Calculated properties

Calculations on the band of the Hf-O stretch of O bonded to C and Hf (mixed with the bend of OH bonded to Hf and Si; one mode per cell) at the reacting site after the step O-HfCl3* + MeOH → O-HfCl2(OMe)* + HCl (earlier: HfCl4 binds at O-H and loses Cl as HCl) on α-cristobalite SiO2(101) with 4.9 single silanols per nm² (1.6 nm² cell) with rev-vdW-DF2 (remark: not checked against measurements; the product may have lower forms; less sure, as it couples to atoms that were held) yield an infrared intensity I⊥ (per cell, field perpendicular to the surface plane) of 1.6 km/mol.
Calculations on the band of the C-H stretch of CH3 bonded to C (the higher in wavenumber of 2 such; one mode per cell) at the reacting site before the step Et* → CH2=CH2* + H* (earlier: Et is adsorbed alone) on clean Mo(110) (computational cell 1.1 nm² in area) with r²SCAN+rVV10 (remark: not checked against measurements) yield an infrared intensity I⊥ (per cell, field perpendicular to the surface plane) of 7.0 km/mol.
With PBEsol, we obtain for the band of the umbrella of CH3 bonded to N (mixed with the antisymmetric deformation of CH3 bonded to Si; 2 modes per cell) at the reacting site after the step N-H* + SiMe3(NMe2) → N-SiMe2(NMe2)* + CH4 on β-Si3N4(0001) with 6.0 NH2/nm² and 6.0 NH/nm² (computational cell 1.5 nm² in area) (remark: not checked against measurements; the product may have lower forms; rough, from few k-points) a total in-plane IR intensity per cell (both components added) of 3.5 km/mol.
With r²SCAN+rVV10, we obtain for the band of the bend of CH bonded to two C, Pt and Ru (the 8th highest in wavenumber of 8 such; 2 modes per cell) at the reacting site after the step Pt(MeCp)Me3 → C9H15Pt* + H* (Pt(MeCp)Me3 dissociates at a C-H bond of the ring's methyl) on clean Ru(0001) (computational cell 1.0 nm² in area) (remark: not checked against measurements; the product may have lower forms) an infrared intensity I⊥ (per cell, field perpendicular to the surface plane) of 14 km/mol.
With rev-vdW-DF2, we obtain for the band of the C-C stretch of CH bonded to two C and Hf (mixed with the bend of CH bonded to two C and Hf; the higher in wavenumber of 2 such; 4 modes per cell) at the reacting site after the step O-H* + HfCp2Cl2 → O-Hf(C5H5)2Cl* + HCl on hydroxylated (-111) surface of monoclinic HfO2 with 2.3 terminal OH/nm² and 2.3 bridging OH/nm² (computational cell 1.3 nm² in area) (remark: not checked against measurements; the product may have lower forms) an infrared intensity I⊥ (per cell, field perpendicular to the surface plane) of 0.4 km/mol.
With r²SCAN+rVV10, we obtain for the band of the Si-H stretch of SiH2 bonded to Cl and Si (2 modes per cell) at the reacting site before the step SiH2Cl* → SiH* + HCl(g) (at two bonded surface atoms (Si-SiH2Cl and Si-H)) on otherwise hydrogen-covered silicon (110) face (computational cell 1.3 nm² in area) (remark: not checked against measurements) an infrared intensity I⊥ (per cell, field perpendicular to the surface plane) of 3.7 km/mol.
Calculations on the band of the bend of OH bonded to Ga and Hf (the higher in wavenumber of 2 such; one mode per cell) at the reacting site after the step O-HfCl3* + H2O → O-HfCl2(OH)* + HCl (earlier: HfCl4 binds at O-H and loses Cl as HCl) on amorphous InGaZnO4 with 6.9 OH/nm² (computational cell 1.2 nm² in area) with r²SCAN+rVV10 (remark: not checked against measurements; one small patch, and a learned potential made the glass; other bonds also changed, which the equation doesn't show; the product may have lower forms) yield an infrared intensity I⊥ (per cell, field perpendicular to the surface plane) of 46 km/mol.
With r²SCAN+rVV10, we obtain for the band of the rock of CH3 bonded to N (the highest in wavenumber of 3 such; 3 modes per cell) at the reacting site after the step O-H* + Hf(NMe2)4 → O-Hf(NMe2)3* + HNMe2 on AlN(10-10) slab with a single H adsorbed on every top-layer N and a single OH on every top-layer Al (computational cell 0.9 nm² in area) (remark: not checked against measurements; noisy force constants; the product may have lower forms) an infrared intensity I⊥ (per cell, field perpendicular to the surface plane) of 14 km/mol.
With rev-vdW-DF2, we obtain for the band of the rock of CH3 bonded to Si (4 modes per cell) at the reacting site after the step O-H* + SiMe2(NMe2)2 → O-SiMe2(NMe2)* + HNMe2 on hydroxylated α-Al2O3(0001) (15.3 bridging OH/nm²) (computational cell 1.4 nm² in area) (remark: not checked against measurements; the product may have lower forms) an infrared intensity I⊥ (per cell, field perpendicular to the surface plane) of 12 km/mol.
Calculations on the band of the wag of CH2 bonded to C and Ir (mixed with the rock of CH3 bonded to C; one mode per cell) at the reacting site before the step Et* + H* → C2H6 (earlier: C2H6 dissociates at a bond to H) on clean Ir(111) (computational cell 1.0 nm² in area) with rev-vdW-DF2 (remark: not checked against measurements) yield an infrared intensity I⊥ (per cell, field perpendicular to the surface plane) of 6.4 km/mol.